YLuO3 (P3m1, No. 156) (lattice fixed to that of LaLuO3) was studied in PBEsol, where its computed minimum direct energy gap equals 3.623 eV.